We ran HSE06 on KNaPdS2 (010) (#36) (film thickness 11.0 Å) and found that its mean nearest-neighbour distance is 2.564 angstrom, its film thickness (nucleus to nucleus) is 9.985 angstrom and its closest atom–atom distance is 2.349 angstrom.

We ran PBEsol on GdZnAsO (100) (#129) (film thickness 3.9 Å) and found that its mean nearest-neighbour distance is 2.275 angstrom, its film thickness (nucleus to nucleus) is 2.781 angstrom and its closest atom–atom distance is 2.135 angstrom.

When the (100) facet of Co2B (dicobalt boride) (#140) (film thickness 9.8 Å) is calculated with PBEsol, the mean nearest-neighbour distance is 2.047 angstrom, the film thickness (nucleus to nucleus) is 8.756 angstrom and the closest atom–atom distance is 1.990 angstrom.

We ran r2SCAN on the (001) surface of Y4ScAs5 (I4/m) (8.5 Å film) and found that its mean nearest-neighbour distance is 2.810 angstrom, its film thickness (nucleus to nucleus) is 5.888 angstrom and its closest atom–atom distance is 2.681 angstrom.

When Ir3Co4 (101) (#139) (film thickness 7.9 Å) is calculated with r2SCAN, the mean nearest-neighbour distance is 2.421 angstrom, the film thickness (nucleus to nucleus) is 7.266 angstrom and the closest atom–atom distance is 2.278 angstrom.

We ran PBEsol on RuRh2Co (11-20) (#166) (film thickness 7.9 Å) and found that its mean nearest-neighbour distance is 2.484 angstrom, its film thickness (nucleus to nucleus) is 6.460 angstrom and its closest atom–atom distance is 2.354 angstrom.

We ran r2SCAN on MgRh4Zn3 (11-20) (#166) (film thickness 6.4 Å) and found that its mean nearest-neighbour distance is 2.555 angstrom, its film thickness (nucleus to nucleus) is 4.533 angstrom and its closest atom–atom distance is 2.490 angstrom.

When the (110) surface of BaZn2 (Imma) (4.2 Å film) is calculated with PBEsol, the mean nearest-neighbour distance is 2.737 angstrom, the film thickness (nucleus to nucleus) is 3.025 angstrom and the closest atom–atom distance is 2.506 angstrom.

When LaYIrGa (010) (#38) (film thickness 10.4 Å) is calculated with r2SCAN, the mean nearest-neighbour distance is 2.715 angstrom, the film thickness (nucleus to nucleus) is 8.704 angstrom and the closest atom–atom distance is 2.523 angstrom.

We ran PBEsol on the (10-11) facet of Fe2O3 (diiron trioxide) (#167) (film thickness 7.8 Å) and found that its mean nearest-neighbour distance is 1.829 angstrom, its film thickness (nucleus to nucleus) is 7.435 angstrom and its closest atom–atom distance is 1.762 angstrom.

When InAl4As3Sb2 (100) (#5) (film thickness 9.4 Å) is calculated with HSE06, the mean nearest-neighbour distance is 2.542 angstrom, the film thickness (nucleus to nucleus) is 8.383 angstrom and the closest atom–atom distance is 2.442 angstrom.

We ran r2SCAN on Ru2Co (11-20) (#187) (film thickness 5.3 Å) (remark: doubtful) and found that its mean nearest-neighbour distance is 2.484 angstrom, its film thickness (nucleus to nucleus) is 3.948 angstrom and its closest atom–atom distance is 2.432 angstrom.